Q: What does PBEsol at r²SCAN's lattice give for the aluminum–oxygen complex (Al_C–O_C) in cubic diamond (carbon) (charge 0, Cs symmetry)?
A: The average distance between the defect O atom and 2 neighboring C atoms is 1.458 Å.

Task: estimate the HSE06 ΔSCF on r²SCAN+rVV10 geometries result for a surface Ta atom (bonded to 5 O, and to O of the adsorbate; 1.9 Å below the adsorbate-free surface's top heavy atom) beside intact adsorbed EtOH on amorphous Ta2O5 with 4.7 OH per nm² (coverage 0.79 per nm²) (remark: its lab check passed, but had no case like this; one small patch, and a learned potential made the glass; the surface is metastable, as it has a lower form; its calibration, in a metal, may not carry over; less sure for a transition metal in a compound).
Answer: Ta 4f7/2 BE (vs. E_vac of the adsorbate-free surface, one-point calibration to experiment) 31.55 eV

Task: estimate the r²SCAN with semicore states result for an O atom (bonded to 1 Ga and 3 Zn at 1.90 to 2.04 Å) in amorphous In-Ga-Zn-O (In:Ga:Zn = 5:1:6) (defect-free, quenched sample 5) (remark: such values missed their lab check; a learned potential made the glass).
Answer: ¹⁷O quadrupole coupling C_Q (eQV_zz/h) -2.51 MHz

Task: estimate the DFT-HSE06 result for Ca on Ga's site next to Li on Ga's site in β-Ga2O3 [C2/m] (charge -2, spin 1/2, on the Ga site with 4 O at a mean 1.84 Å and the Ga site with 6 O at a mean 2.00 Å, about C1 symmetry, nucleus: Ga with 6 O at 1.93 to 2.03 Å, 1.93 Å from the atom with the most spin) (remark: the isotropic part lacks core polarization).
Answer: ⁶⁹Ga A-tensor eigenvalue of least magnitude -83.5 MHz, ⁶⁹Ga A-tensor eigenvalue of intermediate magnitude -85.0 MHz and largest-magnitude principal value of the ⁶⁹Ga hyperfine tensor -86.7 MHz

Q: What does DFT-r2SCAN give for the niobium–vacancy complex (Nb_Mo–V_S) in molybdenite (molybdenum disulfide) [P6_3/mmc] (2H polytype, at the measured lattice, charge -1) (remark: the vacancy's electrons may be shared out unevenly)?
A: The mean Bader charge per atom for 2 S atoms lying 4.0 Å from the defect center is -0.66 e and the mean Bader charge per atom for 2 Mo atoms lying 4.1 Å from the defect center is 1.22 e.

Task: estimate the dielectric-dependent range-separated hybrid r²SCAN result for substitutional P on the Cl site in freestanding BiOCl monolayer (remark: depends on the cell's size; the same atoms are lower as another defect; one charge is never the lowest in HSE06 (negative U); such values missed their lab check).
Answer: transition level ε(+1/0) measured from the VBM 2.54 eV, transition level ε(+1/0) measured down from the CBM 2.39 eV and charge-state transition energy E(+1/0) on the absolute vacuum scale -6.26 eV

Q: What does DFT-HSE06 give for Sb on Si's site in Si2N2O [Cmc21] (net spin 0 μB at charge +1 and 1 μB at charge 0) (remark: such values missed their lab check)?
A: The emission linewidth at 0 K for electron capture by the +1 charge state is 0.51 eV and the full width at half maximum of the emission band at 0 K for hole capture at charge 0 is 0.60 eV.

Q: What does DFT-HSE06 give for F_Se in free-standing monolayer 2H-WSe2 under 2% biaxial compressive strain (remark: a lower bound, as the guest's own compounds aren't counted; not checked against measurements)?
A: The ΔEf, neutral charge state, W-rich, F supplied by F2 gas is -1.26 eV and the ΔEf, neutral charge state, Se-rich, F supplied by F2 gas is -0.31 eV.

Task: estimate the r²SCAN+rVV10 result for the reaction Si-CH3 + CH3OH → Si-OCH3 + CH4 of one molecule with one Si-CH3 bond in amorphous hydrogenated silicon carbide (a-SiC:H) containing 42 at.% hydrogen (Si40C44H60 model) (at one 1.87 Å bond picked for a low transition state, with the attacked Si bonded to 1 H and 3 C, and the leaving C to 3 H and 1 Si at angles of 107°, 112° and 114° to the bond) (remark: barely checked against measurements; the glass is a bond-switching model; probably about 0.2 eV too low, to judge by coupled cluster on molecules).
Answer: ETS (vs. free gas + empty glass) 1.64 eV and activation energy Ea from the lowest-energy pre-reaction state at the bond 1.77 eV

Task: estimate the DFT-HSE06 result for bismuth on the selenium site (Bi_Se) in monoclinic arsenic triselenide [P2_1/c] (on the 4e site with 2 As neighbours at a mean 2.45 Å) (remark: spin-orbit coupling matters here, and is left out; a charge may not be stable; not checked against measurements).
Answer: transition level ε(+3/+1) measured from the VBM 0.06 eV and transition level ε(+3/+1) measured down from the CBM 1.98 eV

Task: estimate the r²SCAN ΔSCF on HSE06 geometries result for a Si atom (bonded to 4 O at 1.57 to 1.79 Å; 2.8 Å from the defect's centre; 5.0 Å into the amorphous SiO2 from the interface at the C face (000-1) of 4H-SiC) at an O vacancy (charge +2; 2.3 Å into the amorphous SiO2 from the interface at the C face (000-1) of 4H-SiC) in a stack of nitrided SiO2 on the 4H-SiC{0001} faces (remark: atoms' shifts narrowly missed their lab check; one small model of the interface; the frozen core made Si's shifts 12% too large in test molecules; not converged with the cell's size).
Answer: Si 2p chemical shift relative to the same atom in the absence of the defect 1.99 eV

Task: estimate the binary-encounter-Bethe (BEB) theory on Hartree-Fock orbitals with an ωB97M-V threshold result for gaseous VO(OMe) (name: methoxooxovanadium) (remark: not checked against measurements; its ionization threshold is unsure).
Answer: rate coefficient for ionization by electron impact (Maxwell–Boltzmann distribution, k_BT_e = 2 eV) 2.3e-16 m³/s and rate coefficient for ionization by electron impact (Maxwell–Boltzmann distribution, k_BT_e = 3 eV) 1.8e-15 m³/s